Calculated properties

Al₁₅HfTb₄ (space group R3̄m)
functional: DFT (r2SCAN)
density of states at the Fermi energy: 0.26 per eV per atom

KNaFeSi4O10 (space group P-1)
functional: r2SCAN+U
single-crystal elastic constant C24: -10.2 GPa
single-crystal elastic constant C25: -7.6 GPa
single-crystal elastic constant C26: -4.7 GPa
single-crystal elastic constant C34: 1.1 GPa
single-crystal elastic constant C35: -17.7 GPa
single-crystal elastic constant C36: -6.6 GPa

GeNi₂Rh (space group P2₁)
functional: DFT (r2SCAN)
net magnetization: 0.00 μ_B/atom

C₁₄H₁₄N₂O₅ (space group P1̄)
functional: r2SCAN+rVV10
average partial charge on carbon by Bader partitioning: 0.42 e
average partial charge on hydrogen by Bader partitioning: 0.21 e
average partial charge on oxygen by Bader partitioning: -1.24 e
average partial charge on nitrogen by Bader partitioning: -1.33 e

AuCuHf (space group P4/mmm)
functional: DFT (r2SCAN)
R(450 nm): 48 %
R(550 nm): 50 %
R(633 nm): 51 %
R(650 nm): 50 %

FeRhPt6 (space group P4/mmm)
functional: DFT (r2SCAN)
occupation n_3d per Fe atom: 6.4
occupied Fe 3d band center relative to the Fermi level: -3.99 eV
occupation n_4d per Rh atom: 8.2
occupied Rh 4d band center relative to the Fermi level: -2.52 eV
occupation n_5d per Pt atom: 8.9
occupied Pt 5d band center relative to the Fermi level: -3.63 eV

BMnTi (space group P6̄2m)
functional: DFT (r2SCAN)
occupation n_3d per Ti atom: 2.9
occupied Ti 3d band center relative to the Fermi level: -2.12 eV
occupation n_3d per Mn atom: 5.8
occupied Mn 3d band center relative to the Fermi level: -2.45 eV
occupation n_2p per B atom: 2.8
occupied B 2p band center relative to the Fermi level: -3.09 eV

La5FeZn2 (space group Pbam)
functional: DFT (r2SCAN)
largest on-site spin moment (sphere-integrated): 2.08 μB
total energy of the lowest non-AM ordering minus that of the lowest AM ordering: -9.8 meV per magnetic atom

NaO₄V₂ (space group C2/c)
functional: r2SCAN+U
Pugh's ductility index (B/G): 2.10
speed of longitudinal sound waves: 6.01 km/s
transverse wave speed cT: 3.24 km/s
average acoustic velocity: 3.62 km/s
θD: 472 K
minimal lattice thermal conductivity (k_min): 1.3 W m⁻¹ K⁻¹

Ag₂F₈PbSr (space group Pmmm)
functional: DFT (r2SCAN)
electronic density of states N(EF) with SO coupling: 0.17 per eV per atom

Ag5In (space group C2/m)
functional: DFT (r2SCAN)
occupation n_4d per Ag atom: 9.8
occupied Ag 4d band center relative to the Fermi level: -4.98 eV
occupation n_5s per In atom: 1.4
occupied In 5s band center relative to the Fermi level: -6.09 eV
occupation n_5p per In atom: 2.8
occupied In 5p band center relative to the Fermi level: -3.23 eV

CaGaGe (space group C2/m)
functional: DFT (r2SCAN)
principal component of the electric field gradient at the calcium site: 0.53 ×10²¹ V/m²
asymmetry parameter η of the Ca EFG tensor: 0.73
magnitude of CQ(Ca): 0.527 MHz
highest-frequency Ca NQR line: 0.106 MHz
principal component of the electric field gradient at the gallium site: -3.85 ×10²¹ V/m²
asymmetry parameter η of the Ga EFG tensor: 0.71

Ca4Ti4O11 (space group P1)
functional: r2SCAN+U
largest on-site spin moment (sphere-integrated): 0.69 μB

AgCl₈Pu₂Tl (space group P2/m)
functional: r2SCAN+rVV10 shifted to the HSE06 gap
RI at 589 nm (42° from the c axis): 1.77
n (E ∥ b, λ = 589 nm): 1.85
real part of the refractive index at 589 nm with the electric field 46° off the a axis: 1.87

As₄HfTi₃ (space group P3m1)
functional: DFT (r2SCAN)
ρ × λ (worst axis): 37.3 ×10⁻¹⁶ Ω m²

Ba₈In₂Sn (space group C2/m)
functional: DFT (r2SCAN)
electronic density of states N(EF) with SO coupling: 0.36 per eV per atom